With r²SCAN+rVV10//rev-vdW-DF2, we obtain for AlH(CH3)2(ads) → Al(CH3)2(ads) + H(ads) on iPr-dad-precovered (1.2 nm⁻²) Al/Ni-terminated NiAl(110) (1.64 nm² cell, iPr-dad: 1,4-diisopropyl-1,4-diazabutadiene) (remark: the same calculation in rev-vdW-DF2 missed its lab check on clean surfaces' barriers) an activation energy from the adsorbed reactant of 0.00 eV, an activation energy of the reverse reaction from the separately adsorbed products of 0.23 eV and a transition-state energy relative to the gas-phase reactant of -2.12 eV.

With RPBE//rev-vdW-DF2, we obtain for CH3CH(ads) → CH3(ads) + CH(ads) on Ir(100) an activation energy from the adsorbed reactant of 1.26 eV.